Simulation summary

surface reaction NH3_ads → NH2_ads + H_ads on Ru(0001) with 3.9 × 10¹⁴ cm⁻² of preadsorbed C2H5, periodic surface cell of 1.02 square nanometres by harmonic transition-state theory on r2SCAN+rVV10//rev-vdW-DF2 (remark: the same calculation in rev-vdW-DF2 missed its lab check on clean surfaces' barriers) → log10 of the forward rate constant in s⁻¹ at 200 °C 0.7, log10 of the forward rate constant in s⁻¹ at 300 °C 2.8, log10 of the forward rate constant in s⁻¹ at 400 °C 4.4, log₁₀(k_−1/s⁻¹), reverse step, per site with θ = 1 for each reacting adsorbate, T = 300 °C -0.4, log10(reaction probability per collision from the gas) at 300 °C, site blocking by the layer ignored -6.2
decomposition of *Ir(CH2CCH2)(CO)3 to *Ir(CO)3 and *CH2CCH2 on CH3C-modified Ir(111) (CH3C coverage 6.2 nm⁻²), periodic surface cell of 1.61 square nanometres by harmonic transition-state theory on RPBE//rev-vdW-DF2 (remark: an adsorbed state may be short-lived) → log10 of the forward rate constant in s⁻¹ at 200 °C 9.6, log10 of the forward rate constant in s⁻¹ at 300 °C 10.2, log10 of the forward rate constant in s⁻¹ at 400 °C 10.6
bond-breaking step HCOOH* → HCO* + OH* on Mo(321) with a pre-adsorbed (Cp) layer of 2.4 nm⁻², periodic surface cell of 1.67 square nanometres by harmonic transition-state theory on RPBE//rev-vdW-DF2 (remark: the layer has a lower arrangement that the search missed) → log10 of the forward rate constant in s⁻¹ at 200 °C 13.0, log10 of the forward rate constant in s⁻¹ at 300 °C 13.1, log10 of the forward rate constant in s⁻¹ at 400 °C 13.1
reaction Rh(acac)(cod)* + O* → Rh(cod)* + CH3C(O)2CHC(CH3)O* on Rh(111) precovered with 7.6 O per nm², 1.57 nm² cell, acac: acetylacetonate, cod: 1,5-cyclooctadiene by harmonic transition-state theory on RPBE//rev-vdW-DF2 (remark: the layer rearranges into a higher form than its reference, and a lower one may exist; the layer has a lower arrangement that the search missed; the barrier may be too high, as the path starts above the reactants' lowest state; the search may have missed a lower arrangement of the layer; the barrier may be too low, as DFT didn't follow the whole path; DFT didn't follow the whole path; may be too fast, as any rise to the separated fragments isn't counted) → base-10 logarithm of the per-site forward rate constant in s⁻¹ at 200 °C and unit coverages -10.4, base-10 logarithm of the per-site forward rate constant in s⁻¹ at 300 °C and unit coverages -6.5, base-10 logarithm of the per-site forward rate constant in s⁻¹ at 400 °C and unit coverages -3.8